Computed values

formula	space group	system	functional	remark	result
B11 TiAg	P4/nmm	Fe substituting for Ag, 1 in 16	HSE06 hybrid DFT	-	near-Fermi-level density of states (DOS, window half-width ≈ 0.4 eV) 0.318 states/eV per atom; spin polarization around the Fermi energy -4.53 %; net spin magnetisation per cell 3.012 Bohr magnetons; highest spin magnetic moment among all atomic sites 3.208 Bohr magnetons
Hf5Rh4Cu	P4/mmm	-	vdW-DF3-opt2	-	near-Fermi-level density of states (DOS, window half-width ≈ 0.2 eV) 0.794 states/eV per atom
Ba2CuGe3	Fmmm	neutral Ba vacancy (next to 2 Cu and 10 Ge), 24-atom cell, from the pure elements	HSE06 hybrid DFT	doubtful: it includes the strain energy of another functional's geometry	defect formation energy 3.53 eV
Mg₄Nb₄Fe₃RuNi₄	#215	-	BEEF-vdW	-	near-Fermi-level density of states (DOS, window half-width ≈ 0.4 eV) 0.861 states/eV per atom; excess enthalpy over a mechanical mixture of F4̄3m MgNbRuNi and F4̄3m MgNbFeNi 2.681 meV per atom
Zr₂TaSi₂	#127	bismuth at the silicon position (Bi_Si), 12.5% Bi substitution	DFT (PBEsol)	doubtful: the average over energy may be far from the value at the Fermi level itself, and can even change the other way	near-Fermi-level density of states (DOS, window half-width ≈ 0.4 eV) 0.435 states/eV per atom
TiRhCoZn	#216	neutral antisite rhodium on the cobalt sublattice (Rh_Co), calculated in a cell of 32 atoms	DFT (PBEsol)	-	mean outward NN displacement Δr around the defect 0.036 Å; displacement d_max of the most displaced host atom 0.037 Å
Y₂PtTe (112̄0) surface	#166	8.2 Å thick film	PET-MAD-S 1.6 (machine-learned potential)	-	surface energy per unit area 1.00 J m-2
Zr2Te	C2/m	neutral Te vacancy (site 2 of 2), 36-atom cell	r2SCAN meta-GGA	-	mean outward NN displacement Δr around the defect -0.018 Å; displacement d_max of the most displaced host atom 0.137 Å
Ru₄Ni (001) surface	#71	13.1 Å thick film	MACE-MPA-0 (machine-learned potential)	-	surface energy per unit area 2.47 J m-2
ScPdGa₄	#11	mercury at the gallium position (Hg_Ga) (10-fold site), 1 out of 16	DFT (PBEsol)	-	substitution energy 0.41 eV
ordered MgS₀.₅Te₀.₅	#160	neutral sulfur vacancy (V_S), calculated in a cell of 64 atoms	HSE06 hybrid DFT	-	theoretical maximum gap around the Fermi energy 2.163 eV; theoretical HOMO-LUMO gap 2.163 eV
Au₂CuZrTe₄	#42	-	r2SCAN meta-GGA	-	unit cell dimension c 12.43 Å; calculated density 7.224 g/cm³; mean nearest-neighbour distance 2.638 Å; Zr–neighbour distance averaged over the 4 closest atoms 2.778 Å